C₂H₆ adsorbed on the clean α-Al₂O₃(0001) surface, molecular adsorption, coverage 0.73 nm⁻²
functional: rev-vdW-DF2//r2SCAN+rVV10
E_slab+ads − E_slab − E_ads,free: -0.42 eV

amorphous SiO₂ surface with an OH density of 4.1 nm⁻², bis(ethylcyclopentadienyl)ruthenium adsorbed on a full inhibitor layer of bis(dimethylamino)dimethylsilane (bound by SiMe2(NMe2)2 + H* → SiC4H12N* + C2H7N; 2.1 per nm²), less one molecule per cell,, 1.45 nm² supercell
functional: rev-vdW-DF2//r2SCAN+rVV10
remark: not checked against measurements; one patch of a glass that a learned potential made; the reference layer relaxed to a lower form; the slab has a lower form
molecular adsorption energy (negative if bound): -0.87 eV

amorphous ternary oxide containing gallium and zinc in a mole ratio of 2 to 1, O atom (bonded to 3 Ga at 1.83 to 1.91 Å), sample 1, generated by quenching, no defect introduced
functional: HSE06 on r2SCAN geometries
remark: such values missed their lab check; a learned potential made the glass
nuclear quadrupole coupling constant C_Q of ¹⁷O: 5.22 MHz

Ag-decorated Σ11 (113)[1-10] STGB of FCC Ir, solute in place of Ir, solute density per area 1.17 nm⁻²
functional: r2SCAN + Landauer transport
remark: this method missed its lab check on pure metals' clean boundaries; may not be converged
solute-induced increase in specific grain boundary resistance: 0.067 fΩ m²
specific resistance (resistance × area): 0.352 fΩ m²
mean probability of electron backscattering at the interface: 41.7 %
Landauer conductance per unit cross-sectional area: 1.187 ×10¹⁵ S/m²

CoSi₂(111) (bare, Si-Co-Si termination), C atom (bonded to 2 H and 2 C) of intact adsorbed CpH, θ = 0.91 nm⁻²
functional: PBEsol ΔSCF on r2SCAN+rVV10 geometries
remark: its lab check passed, but had no case like this
binding energy E_b of the carbon 1s level with respect to the Fermi energy after calibration to one experimental line: 284.41 eV

Zn + Ag system (two neutral atoms in free space), lowest electronic state found, relative to the separated-atom limit
functional: scalar-relativistic CCSD(T)
remark: not checked against measurements
pair potential V(r) at r = 0.9 Å: 246.0 eV
pair potential V(r) at r = 1 Å: 157.7 eV
pair potential V(r) at r = 1.1 Å: 101.5 eV
pair potential V(r) at r = 1.2 Å: 64.10 eV
pair potential V(r) at r = 1.3 Å: 40.37 eV
pair potential V(r) at r = 1.4 Å: 25.44 eV

AlCl₂* ⟶ AlCl* + Cl* at the Al-terminated (110) facet of γ-phase TiAl
functional: RPBE//rev-vdW-DF2
remark: this method puts whole depositions too far uphill
reaction energy relative to isolated adsorbed species, without coadsorbate interactions: 0.21 eV

Re₂Al intermetallic [I4/mmm, #139], interstitial Al
functional: DFT (PBEsol)
remark: the same calculation in r2SCAN missed its lab check on diffusion in compounds; a lower path may exist
basal-plane migration energy: 0.14 eV
Q⊥c (formation plus migration), stoichiometric crystal at 300 °C: 7.56 eV
basal-plane migration barrier relative to the lowest metastable state on the path: -0.03 eV
E_m along c: 1.15 eV
activation energy for diffusion along c (formation + migration), stoichiometric crystal at 300 °C: 8.57 eV
c-direction migration barrier E_m (reference: lowest metastable intermediate on the path): 0.98 eV

monoclinic ZrO2 [P21/c], vacancy of O next to a vacancy of Zr, charge -1, spin 1/2, on the O site with 3 Zr at a mean 2.09 Å, about C1 symmetry, nucleus: O with 3 Zr at 2.06 to 2.17 Å, 2.6 Å from the atom with the most spin
functional: PBEsol on HSE06 geometries
remark: this charge is never the stable one
isotropic part of the ¹⁷O hyperfine tensor: -8.30 MHz
A_dip(¹⁷O) (A∥ = A_iso + 2A_dip): -11.4 MHz
electric quadrupole interaction constant eQV_zz/h of O-17: 0.92 MHz
N↑ − N↓ in the atom's Voronoi cell: 0.071 electrons

metal-ferroelectric-metal stack of (111)-oriented Pca2_1 HfO₂ and Pt(111) electrodes at zero bias, MFM stack with abrupt interfaces, single-domain FE of 6 cation layers, FCC platinum strained to the FE lattice, P counted from nonpolar cubic fluorite
functional: LDA on r2SCAN+rVV10 geometries
remark: the same calculation in HSE06 missed its lab check; an electrode reconstructed
φ_Bn at the interface where P points from the electrode into the film: 2.28 eV
electron barrier Φ_e at the interface with positive bound polarization charge: 2.38 eV
p-type SBH (polarization away from the interface): 2.01 eV
hole SBH at the interface on the head side of the polarization vector: 1.91 eV

Si, migration of the Au interstitial, path: the lowest for long-range travel, charge +1
functional: DFT (r2SCAN)
remark: this method missed its lab check
lowest principal value of the elastic dipole difference, saddle point minus orientation-averaged ground state (positive = expansive): -3.1 eV
second-largest eigenvalue of the migration dipole tensor P_sad − ⟨P_gs⟩, ground state averaged over its orientations, positive sign for dilation: -1.9 eV
max. principal value of the migration dipole tensor, transition state minus orientational average of the ground state (> 0 for expansion): -1.9 eV

c-BN, B-site Hf, charge state +1, free-carrier scattering neglected, defect concentration 1 × 10²⁰ cm⁻³
functional: HSE06 (partly with r2SCAN force constants) + T-matrix and Boltzmann transport
remark: the same calculation in r2SCAN missed its lab check on dopants that give free carriers; the defect's scattering is probably a little low; from a small supercell, whose images affect the defect strongly
LTC at room temperature with a 20 nm boundary MFP: 56.3 W/m-K
LTC at room temperature with a 100 nm boundary MFP: 133 W/m-K
LTC at room temperature with a 1000 nm boundary MFP: 211 W/m-K

dissociation of GeCl₂I into GeClI and Cl in the gas phase
functional: r2SCAN-D4//ωB97X-D3(BJ)
remark: not checked against measurements
bond cleavage energy at 0 K: 2.27 eV

Cu in place of one Si atom in the top plane of the Si-terminated MnP-type RhSi(011) surface, shortest axis b, longest axis c
functional: BEEF-vdW on rescaled rev-vdW-DF2 geometries
remark: the same calculation in rev-vdW-DF2 missed its lab check on pure metals
energy to replace one silicon atom with copper using the elemental solids as reservoirs: 1.60 eV
E_seg (vs. equivalent site 4.2 Å deep, negative when this site is preferred): -0.72 eV

Sb substituting for Si at the metastable form of the coincidence interface of Si-terminated NiSi2(111) with O-terminated α-quartz SiO2(0001), one solute atom per 0.88 nm², matched at 7:4 surface cells, rotated by 19.1°, SiO2 strained by 2.4% and 2.4%
functional: DFT (PBEsol)
remark: not checked against measurements; an idealized interface, with no sites tried inside the SiO2; the partner has distorted; the clean interface may be only metastable
ΔE_seg for the lowest-energy segregation site, bulk NiSi₂ substitutional reference (negative = attractive): -2.25 eV

Si vacancy near the SiO₂/Si(001) interface (model 3), site bonded to 2 O + 2 Si, 0.6 Å into Si from interface 2
functional: hybrid DFT (HSE06)
remark: one site in one model; includes a wider rearrangement of the stack; not converged with the cell's size; this method missed its lab check
optical (vertical) transition level ε_opt(+1→0) above the valence band edge of Si: 0.47 eV
E_rel (q: +1 → 0, after the vertical transition): 0.30 eV
optical (vertical) transition level ε_opt(0→+1) above the valence band edge of Si: -0.11 eV
E_rel (q: 0 → +1, after the vertical transition): 0.28 eV
mass-weighted distortion ΔQ (+1/0): 2.6 amu^½ Å

intermediate of the gas-phase oxygen transfer WO3 + CO → WO2 + CO2, singlet spin state, old bonds retained alongside the new
functional: ωB97M-V//ωB97X-D3(BJ)
remark: not checked against measurements
enthalpy relative to the separated reactants at 298 K: -77.0 kJ mol⁻¹

NH₃* + Cl* → NH₂* + HCl* on RhAl(110) (Al/Rh termination)
functional: rev-vdW-DF2
remark: this method missed its lab check; only an estimate, as no saddle converged
E_a relative to separately adsorbed reactants: 1.50 eV

cadmium telluride CdTe [F-43m, #216], four-layer hexagonal inclusion on (111), both interfaces combined
functional: PBEsol on r2SCAN geometries
remark: not checked against measurements
planar fault energy: 23.9 mJ/m²

bare Mo(110), reaction MoO2Cl2 → MoOCl2* + O* at a full inhibitor layer of thiophene (bound by thiophene → C4H4S*; 2.6 per nm²), 1.54 nm² cell, gas at 10 Pa
functional: transition-state theory on rev-vdW-DF2//r2SCAN+rVV10
remark: not checked against measurements; the product can fall back, so it assumes a further step that takes 1 s; with estimated vibrations
log10 of the net turnover frequency in s⁻¹ at 250 °C, neglecting competing reactions: -7.3
log10 of the net turnover frequency in s⁻¹ at 400 °C, neglecting competing reactions: -6.4
log10 of the net turnover frequency in s⁻¹ at 550 °C, neglecting competing reactions: -7.8

inward diffusion of H at the ferromagnetic Co(0001) surface, 2.1 H nm⁻², initial state: lowest-energy site ≤ 2.15 Å deep, final state: lowest-energy site 2.15–4.3 Å deep
functional: BEEF-vdW on rescaled rev-vdW-DF2 geometries
overall activation energy (no ZPE): 0.49 eV

bimolecular gas-phase addition step CH₃OH + MoO₂Br₂ → MoO(CH₃O)(OH)Br₂
functional: r2SCAN-D4//ωB97X-D3(BJ)
remark: not checked against measurements
ΔH‡ (298 K, singlet path, vs. separated reactants): 46.9 kJ mol⁻¹

gaseous Bi(NMe2)3, name: tris(dimethylamido)bismuth
functional: ωB97M-V without VV10//ωB97X-D3(BJ)
remark: not checked against measurements
average static electronic dipole polarizability: 22.6 Å³

gas-phase dissociative ionization e⁻ + Si(OH)2(OMe)2 → Si(OH)(OMe)2⁺ + OH + 2 e⁻
functional: B2GP-PLYP-D3(BJ)//ωB97X-D3(BJ)
remark: not checked against measurements
thermochemical threshold at 0 K: 12.02 eV

InP (F-43m) with Mg on 3.12% of the In sites (6.1×10²⁰ cm⁻³), periodic array of neutral dopants, at the undoped r2SCAN+rVV10 lattice, no spin-orbit coupling
functional: DFT (r2SCAN)
remark: not checked against measurements
Fermi energy measured down from the top of the valence band in the dopant-free host with as many holes and a uniform neutralizing background: 0.175 eV

amorphous InGaZnO4, O atom (bonded to 2 Ga and 1 Zn; 3.91 Å from the defect) at an O vacancy (charge 0; the missing O was bonded to 2 In and 1 Ga; nearest metals In at 1.4 Å, Ga at 1.7 Å, In at 2.2 Å, Ga at 3.7 Å and Ga at 3.7 Å)
functional: HSE06 on r2SCAN geometries
remark: such values missed their lab check; a learned potential made the glass
nuclear quadrupole coupling constant C_Q of ¹⁷O: 5.21 MHz

polar Pca2_1 Hf₀.₅Zr₀.₅O₂(001) slab between the N faces of two NbN(111) electrodes shorted together, t_FE = 8 cation layers, ordered cations, B1-NbN strained to the FE lattice, abrupt monodomain model, P vs. cubic fluorite
functional: r2SCAN+rVV10
remark: this method missed its lab check; an electrode reconstructed; includes any change in the interface's bonding
Δφ_Bn on switching P from pointing toward the electrode to pointing away from it: -1.42 eV
ferroelectric modulation of the electron barrier height after scaling to a thick film (polarisation away from minus towards the electrode): -1.04 eV
effective screening length λ_eff: -0.084 Å

CH2CC adsorbed on Ru(10-15)
functional: rev-vdW-DF2
net Bader charge of the adsorbate: -0.81 e
ΔΦ_ads at an area of 1.35 nm² per adsorbate: -0.09 eV
highest harmonic wavenumber of the adsorbate: 3075 1/cm

Na + Ba system (two neutral atoms in free space), lowest electronic state found, relative to the separated-atom limit
functional: scalar-relativistic r2SCAN
remark: not checked against measurements
pair potential V(r) at r = 3 Å: 0.154 eV
pair potential V(r) at r = 3.25 Å: -0.176 eV
pair potential V(r) at r = 3.5 Å: -0.358 eV

L12 TiRh₃, no grain boundaries, completely diffuse surface scattering, orientation average
functional: r2SCAN + a Boltzmann size-effect model
remark: not checked against measurements; its bulk resistivity comes from a calculation that missed its lab check
square-wire resistivity at 295 K and 5 nm linewidth: 26.6 μΩ·cm
square-wire resistivity at 295 K and 10 nm linewidth: 19.2 μΩ·cm
square-wire resistivity at 295 K and 20 nm linewidth: 15.5 μΩ·cm
square-wire resistivity at 295 K and 50 nm linewidth: 13.3 μΩ·cm

Al₃V intermetallic [I4/mmm, #139], TiAl3-type (D0_22), 0.2 at.% V-rich
functional: r2SCAN + dilute-defect thermodynamics
remark: this method missed its lab check on diffusion in compounds; uses lower magnetic states in which it wasn't relaxed
effective activation energy for V-vacancy-mediated diffusion in the basal plane at 300 °C (formation + migration): 6.16 eV
E_a = E_f + E_m for diffusion in the ab plane mediated by Al antisite-vacancy pairs at 300 °C, effective value: 9.82 eV
E_a = E_f + E_m for diffusion in the ab plane mediated by V antisite-vacancy pairs at 300 °C, effective value: 2.51 eV
effective activation energy of diffusion perpendicular to the c axis at 300 °C, Al interstitial mechanism, formation and migration included: 6.36 eV

thermal ALD of CuAl2 on Al-terminated θ-CuAl2(001) from [Cu(iPr-amd)]2, then Al(N(CH3)2)3, then H2, doses: 10 Pa for 2 s then 100 Pa for 10 s then 100 Pa for 10 s, with 5 s purges, iPr-amd: N,N'-diisopropylacetamidinate
functional: a mean-field microkinetic model on RPBE//rev-vdW-DF2 (worse than guessing on published processes)
remark: this model missed its lab check; the precursor already loosens a ligand as it lands; the model has no sink for the precursor's carbon, so any that stays limits growth; saturation is unsure, as dense layers rebuild the surface; no growth of CuAl2, with solid AlN favoured; that may be false, as this functional puts deposition too far uphill; not yet steady
net Al GPC at 400 °C: 0.00 atoms/nm²
net Cu GPC at 400 °C: 0.013 atoms/nm²